formula; symmetry; functional; result
Na2NpN3; #12; r2SCAN shifted to the HSE06 gap + spin-orbit coupling; "refractive index n for 589 nm light polarised at 11° to the c axis 2.35; real part of the refractive index at 589 nm with the electric field 11° off the a axis 2.97; refractive index at 589 nm for light polarized along b 3.31"
LiOsCl6; #12; r2SCAN+rVV10 shifted to the HSE06 gap; "real part of the refractive index at 589 nm with the electric field 57° off the a axis 2.63; n(589 nm) at 27° from the b axis 2.82; real part of the refractive index at 589 nm with the electric field 35° off the a axis 3.21"
LaAlGe2O7; P21/c; r2SCAN shifted to the HSE06 gap; "refractive index n for 589 nm light polarised at 58° to the c axis 1.81; real part of the refractive index at 589 nm with the electric field 31° off the a axis 1.81; refractive index at 589 nm for light polarized along b 1.85"
In4SeS5; #59; r2SCAN+rVV10 shifted to the HSE06 gap; "a-axis refractive index at 589 nm 2.81; refractive index at 589 nm for light polarized along b 2.68; refractive index nc at 589 nm 3.03"
Yb(IO3)3·2H2O; #2; r2SCAN+rVV10 shifted to the HSE06 gap; "n(589 nm) at 13° from the b axis 1.81; real part of the refractive index at 589 nm with the electric field 41° off the a axis 1.83; refractive index n for 589 nm light polarised at 9° to the c axis 1.86"
SnSi7N10; Pc; r2SCAN shifted to the HSE06 gap; "refractive index at 589 nm for light polarized along b 2.09; refractive index n for 589 nm light polarised at 28° to the c axis 2.11; real part of the refractive index at 589 nm with the electric field 11° off the a axis 2.16"
C15H12Br2O; Cc; r2SCAN+rVV10 shifted to the HSE06 gap; "refractive index at 589 nm for light polarized along b 1.75; refractive index n for 589 nm light polarised at 7° to the c axis 1.89; refractive index nearly perpendicular to (100) at a wavelength of 589 nm 1.96"
K2CeO3; #12; r2SCAN shifted to the HSE06 gap; "refractive index at 589 nm normal to the ab plane 1.83; refractive index at 589 nm for light polarized along b 1.94; a-axis refractive index at 589 nm 1.95"
BaMgP2O7; #14; r2SCAN shifted to the HSE06 gap; "refractive index at 589 nm approximately along c* 1.62; refractive index at 589 nm for light polarized along b 1.62; real part of the refractive index at 589 nm with the electric field 8° off the a axis 1.63"
BiInS2; #156; r2SCAN shifted to the HSE06 gap + spin-orbit coupling; "ordinary index no at 589 nm (E ⊥ c) 4.44; refractive index nc at 589 nm 4.32"
KCoAsO4; #148; r2SCAN+U shifted to the HSE06 gap; "ordinary index no at 589 nm (E ⊥ c) 1.74; refractive index nc at 589 nm 1.72"
CuPt-ordered GaAlAs2; -; r2SCAN shifted to the HSE06 gap; "ordinary index no at 589 nm (E ⊥ c) 3.42; refractive index nc at 589 nm 3.39"